Simulation summary

rutile TiO₂ in #136, W_Ti, charge +2, atom: O with 1 W at 1.91 Å and 2 Ti at 2.05 to 2.06 Å, 1.9 Å from the defect
functional: r²SCAN
ground-state partial charge on oxygen from Bader analysis: -1.15 e
Bader charge difference Δq of O (defective minus pristine crystal): 0.02 e

amorphous InGaZnO4, In atom (with a share of the trapped electrons; neighbours O at 2.04, 2.12, 2.16, 2.29 and 2.52 Å; nearest metal In at 2.85 Å; 4.98 Å from the defect) at interstitial H (charge -1; as a hydroxyl; nearest metals Ga at 2.7 Å, In at 2.8 Å, In at 2.8 Å, Zn at 2.9 Å and In at 2.9 Å)
functional: LAK ΔSCF on r²SCAN geometries
remark: not checked against measurements; a learned potential made the glass; it may ionize in a larger cell; metals trap two of the electrons, and in HSE06 such forms are almost never as stable as charge +1; without the cell's charged background, about 0.2 eV higher per unit of positive charge
In 3d core-level shift (CLS) from the mean In binding energy in the pristine film: -0.76 eV

an isolated pair of neutral Be and O atoms, lowest electronic state found, spin-unrestricted
functional: scalar-relativistic CCSD(T)
remark: unlike r2SCAN's
net number of unpaired spins at a separation of 0.15 Å: 2

gas-phase dissociative ionization e⁻ + Ru(Me-amd)2(CO)2 → Ru(Me-amd)2(CO) + CO⁺ + 2 e⁻, Me-amd: N,N'-dimethylacetamidinato
functional: PBE0-D3(BJ)//ωB97X-D3(BJ)
remark: not checked against measurements
thermochemical onset at 0 K: 15.87 eV

F/NH-terminated β-Si₃N₄(0001) (6.0 F/nm², 6.0 NH/nm²), etch step (*N)2(*NH)SiF + CHF3(g) → (*N)2SiF2···*NH(CHF2) (CHF3 adding across the Si-N back bond (to *NH)), 1.50 nm² cell
functional: rev-vdW-DF2//r²SCAN+rVV10
remark: r2SCAN+rVV10 missed its lab check on barriers
E_a (from the adsorbed state): 3.56 eV
transition-state energy relative to the separated reactants: 3.33 eV
reverse activation energy: 0.41 eV
overall barrier height (largest energy of any state relative to any preceding state): 3.56 eV

MoSi2 in I4/mmm, free-standing 1.28 nm diameter [001] nanowire, 75 atoms per repeat, as Mo25Si50, 300 K, current along the wire
functional: RPBE on rescaled r²SCAN geometries
remark: not checked against measurements; functionals differ widely on its moments; its moments gain little, and may vanish with more k-points; the k-mesh may miscount a channel
ballistic conductance for a Fermi level shift of -0.2 eV: 9.44 G₀
ballistic conductance for a Fermi level shift of -0.1 eV: 6.27 G₀
ballistic conductance for a Fermi level shift of +0.1 eV: 7.12 G₀
ballistic conductance for a Fermi level shift of +0.2 eV: 6.54 G₀

elementary step Mo(NH)F* + H* → Mo(NH)* + HF* on β-Mo₂N(001) with mixed Mo/N termination
functional: rev-vdW-DF2
remark: the barrier may be far too high, as the path may not begin at the reactant's lowest pose
Mo-F bond length in the transition state (breaking bond): 3.59 Å
forming F-H bond distance at the TS: 0.96 Å
imaginary frequency of the transition state (magnitude, rigid slab): 71 cm⁻¹
net QTAIM charge on the adsorbate in the transition state: -0.40 e
ZPE correction to E_a,fwd: 0.09 eV

amorphous In-Ga-Zn oxide (In:Ga:Zn = 1:1:4), Ga atom (bonded to 5 O; 3.62 Å from the defect) at an O vacancy (charge +2; the missing O was bonded to 1 In and 3 Zn; nearest metals Zn at 2.4 Å, Zn at 2.4 Å, Zn at 2.4 Å, In at 2.6 Å and Zn at 3.1 Å)
functional: HSE06 on r²SCAN geometries
remark: such values missed their lab check; a learned potential made the glass; includes a lasting rearrangement of the glass
C_Q(⁷¹Ga): 20.9 MHz

Rh deposition on an Rh(111) substrate by thermal ALD with sequential exposures to RhF₆ and then HCOOH, doses: 10 Pa for 2 s then 100 Pa for 10 s, with 5 s purges
functional: a mean-field microkinetic model on RPBE//rev-vdW-DF2 (worse than guessing on published processes)
remark: this model missed its lab check; saturation is unsure, as dense layers rebuild the surface; self-limited growth
net Rh atom uptake per ALD cycle at 300 °C: 0.34 atoms/nm²

R3m-phase InGaZnO₄ doped on the Ga site at Sb/(Sb + Ga) = 25 at.% (3.1×10²¹ Sb atoms/cm³), crystal with Ga and Zn in separate layers, periodic array of neutral dopants, at the undoped r2SCAN lattice, no spin-orbit coupling
functional: LAK on r²SCAN geometries
remark: not checked against measurements
mean energy of the Sb p level in the conduction band (above the valence band edge): 4.96 eV
bottom of the Sb p level in the conduction band (above the valence band edge): 4.16 eV
top of the Sb p level in the conduction band (above the valence band edge): 5.64 eV
filling of the Sb p level in the conduction band: 0.0 %
share on Sb of the Sb p level in the conduction band: 39 %

wz-Al₀.₆₇Sc₀.₃₃N containing substitutional C and O at anion-site fractions of 4.17% and 4.17%, respectively, stress-free, one quasi-random Al32Sc16C2N44O2 cell
functional: HSE06
remark: the same calculation in r2SCAN+rVV10 missed its lab check
electromechanical coupling factor kt²: 21.2 %

bond-breaking step MoO₂Br₂* → MoOBr₂* + O* on hydrogen-precovered molybdenum (110), 10.7 H nm⁻², 1.12 nm² cell
functional: harmonic transition-state theory on r²SCAN+rVV10//rev-vdW-DF2
remark: the same calculation in rev-vdW-DF2 missed its lab check on clean surfaces' barriers; it may split as it lands; the layer rearranges into a higher form than its reference, and a lower one may exist; may be too fast, as any rise to the separated fragments isn't counted
log10 of the forward rate coefficient in s⁻¹ at 200 °C: 7.6
log10 of the forward rate coefficient in s⁻¹ at 300 °C: 8.5
log10 of the forward rate coefficient in s⁻¹ at 400 °C: 9.1